DFT results

crystal & symmetry & method & remark & magnetic moment per atom [μB/atom] \\
\hline
Ni$_4$Sb$_3$Te$_5$ & R3 & r2SCAN+rVV10 & - & 0.0 \\
Ni2In-type calcium fluoride & - & r2SCAN & - & 0.0 \\
BiNi$_2$ScO$_6$ & R3 & r2SCAN+U & - & 0.0 \\
NaZr$_4$Te$_2$Se$_6$ & C2/m & r2SCAN & - & 0.0 \\
ErInO3 & P63cm & r2SCAN & 4f moments left out & 0.0 \\
NdCoAl4 & Pmma & r2SCAN & 4f moments left out & 0.0 \\
CsV$_2$Br$_6$ & P$\bar{3}$1m & r2SCAN+rVV10 & the magnetic order is undecided & 0.6 \\
Zn7Be8PdS16 & P1 & r2SCAN & the magnetic order is undecided & 0.1 \\
La$_{20}$Ag$_3$AuS$_{32}$ & I$\bar{4}$ & r2SCANh & - & 0.0 \\
In$_7$GaAl$_{24}$P$_{32}$ & P$\bar{4}$3m & r2SCANh & - & 0.0 \\
ZrVTc & Imma & r2SCAN & - & 0.0 \\
Cu2ZnSiSe3S & Cm & HSE06+D3 & - & 0.0 \\
La$_2$NiO$_4$ & Cmce & HSE06 & - & 0.0 \\
AgMg$_2$InTe$_4$ & I$\bar{4}$2m & r2SCAN+rVV10 & - & 0.0 \\
lithium (Li) & Im$\bar{3}$m & r2SCAN & - & 0.0 \\
CuGa$_5$Te$_8$ & P$\bar{4}$2m & HSE06 & - & 0.0 \\